{"formula": "gas-phase reaction P(iBu)3 → PH(iBu)2 + Me2C=CH2", "xc": "transition-state theory on ωB97M(2)//PBE0-D3(BJ)", "remark": "not checked against measurements", "log10 of the high-pressure rate constant in s⁻¹ (200 °C)": -21.3, "log10 of the high-pressure rate constant in s⁻¹ (300 °C)": -15.1, "log10 of the high-pressure rate constant in s⁻¹ (400 °C)": -10.8}
{"formula": "N_O in amorphous In-Ga-Zn-O (In:Ga:Zn = 3:2:1)", "case": "parent site O, CN = 3: Ga (1.82 Å), Zn (1.88 Å), In (2.14 Å)", "xc": "r2SCAN", "remark": "a learned potential made the glass; not checked against measurements, and a related check on crystals missed; a single hole may be bound too weakly; one site in one model", "transition level below conduction band (+1/0) [eV]": -0.11, "transition level below conduction band (0/-1) [eV]": -0.10, "transition level above valence band (+1/0) [eV]": 1.43, "transition level above valence band (0/-1) [eV]": 1.43}
{"formula": "a parallel bilayer of MoSe2 in AbA BcB stacking", "case": "at +4% biaxial strain, sites lettered from the bottom, anions in capitals", "xc": "rev-vdW-DF2", "remark": "not checked against measurements", "valence band maximum relative to the vacuum above [eV]": -5.176, "conduction band minimum relative to the vacuum above [eV]": -4.634}
{"formula": "gas-phase reaction WCl2(OH)4 → WCl2(OH)3 + OH", "xc": "ωB97M-V//PBE0-D3(BJ)", "remark": "not checked against measurements", "bond dissociation enthalpy at 298 K [kJ/mol]": 292.0, "Gibbs energy of reaction at 298 K and 1 bar [kJ/mol]": 243, "Gibbs energy of reaction at 500 K and 1 bar [kJ/mol]": 211, "Gibbs energy of reaction at 700 K and 1 bar [kJ/mol]": 179}
{"formula": "reaction Ti(N(CH3)2)2Cl2(g) + 2 SiH3CH3(g) → TiSi2(s) + 2 CH3NCH2(g) + 2 H2(g) + 2 CH4(g) + 2 HCl(g)", "xc": "rev-vdW-DF2", "remark": "this method missed its lab check, putting depositions too far uphill", "electronic reaction energy [eV]": 3.61, "reaction free energy with each gas at 1 bar (200 °C) [eV]": 0.44, "reaction free energy with each gas at 1 bar (300 °C) [eV]": -0.15, "reaction free energy with each gas at 1 bar (400 °C) [eV]": -0.75}
{"formula": "polar orthorhombic (Pca21) HfO2 with Sc on 9.38% of the cation sites and P on 9.38% of the cation sites", "case": "stress-free, one quasi-random Hf26Sc3P3O64 cell, single domain, axis 1 the long one and 3 along the polarization as counted from fluorite", "xc": "r²SCAN+rVV10", "remark": "not checked against measurements", "elastic constant C11 [GPa]": 265, "elastic constant C22 [GPa]": 295, "elastic constant C33 [GPa]": 328, "elastic constant C23 [GPa]": 124, "elastic constant C13 [GPa]": 85, "elastic constant C12 [GPa]": 91}
{"formula": "CoSi(100) slab with one C atom substituted at the Si site 4.4 Å below its Co/Si-terminated surface", "xc": "BEEF-vdW on rescaled rev-vdW-DF2 geometries", "remark": "the same calculation in rev-vdW-DF2 missed its lab check on pure metals; the clean slab may be magnetic", "substitution energy (C taken from gaseous CH4 minus 2 H2, Si returned to solid Si) [eV]": 5.01}
{"formula": "tetragonal (P42/nmc) HfO2 with Sb on 18.8% of the cation sites and compensating vacancies on 4.69% of the O sites", "case": "stress-free, one quasi-random Hf26Sb6O61 cell", "xc": "PBEsol", "remark": "the same calculation in r2SCAN+rVV10 missed its lab check; the tetragonal cell is distorted, and is tetragonal only on average", "mean static permittivity (at fixed strain)": 30.5, "lowest principal static permittivity (at fixed strain)": 24.7, "middle principal static permittivity (at fixed strain)": 32.4, "highest principal static permittivity (at fixed strain)": 34.4}